evGW@r²SCAN run on Li₂Ba₂BiSb [Imma], biaxial ε∥ = -2%, (001) plane finished: calculated Eg = 0.65 eV
MS-PBEl run on Cd₃Hg₂SSe₄ [R3m] finished: calculated Eg = 0.00 eV
HSE06 run on K2TeI2Br2 [P42/mnm] finished: calculated Eg = 2.53 eV
revM06 run on kesterite-type copper zinc tin sulfide, uniaxial strain ε = -2.4% along [110] finished: calculated Eg = 3.17 eV
HSE06 run on Pb₂SiO₄ (dilead silicate) [Pnma] finished: calculated Eg = 4.34 eV
r²SCAN+D3(BJ) run on Zr3TaNb8 [R3m] finished: calculated Eg = 0.00 eV
HSE06 run on Ge7C [Pmm2] finished: calculated Eg = 0.00 eV
HSE06 run on GeSe2 [P63/mmc] finished: calculated Eg = 0.00 eV [lab value: GeSe2 (amorphous): optical gap 2.25 eV]
BEEF-vdW run on CO₂ (carbon dioxide) [Pbcn] finished: calculated Eg = 6.39 eV
r²SCAN run on Ba₂Nb₅O₉ [P4/mmm], biaxial ε∥ = +0.75%, (100) plane finished: calculated Eg = 0.00 eV
HSE06 run on YCuZnAl₂ [I4mm] finished: calculated Eg = 0.00 eV
PBEsol run on Fe₄CoGa₅ [P4/mmm], biaxial ε∥ = -1%, (001) plane finished: calculated Eg = 0.00 eV
LDA run on MgLiCuSnSTe₃ [P1] finished: calculated Eg = 0.49 eV
HSEsol run on Y₃NiAg₂ [P4/mmm] finished: calculated Eg = 0.00 eV
PBEsol+DMFT run on VPtS2Se2 [Pm], on the lattice of TaPtS2Se2 finished: calculated Eg = 0.00 eV
BEEF-vdW run on Li6UO6 [R-3m] finished: calculated Eg = 2.05 eV
TASK run on C₄H₆O₂Te₂ [P1̄] finished: calculated Eg = 1.66 eV
HSE06 run on Ti₃Cu₂In₃ [P6̄2m], (0001) biaxial strain, ε∥ = +1.6%, ε⊥ = 0 finished: calculated Eg = 0.00 eV
LDA (VWN) run on CaHgGe [Pnma] finished: calculated Eg = 0.00 eV
r²SCAN run on CuHfNS [R3̄m] finished: calculated Eg = 1.13 eV
vdW-DF-cx run on Ti₃PtS₈ [P3̄m1] (remark: doubtful: the gap is so narrow that the bands may be crossed or inverted) finished: calculated Eg = 0.07 eV
DD-r²SCANH run on CsTl2TaSe4 [I-42m] finished: calculated Eg = 3.39 eV
HSE06 run on MoRu₆Co₃ [P3m1], biaxial ε∥ = +1%, (101̄0) plane finished: calculated Eg = 0.00 eV
M06-SX run on Sr₃PbSn₂O₉ [P3̄m1] finished: calculated Eg = 2.63 eV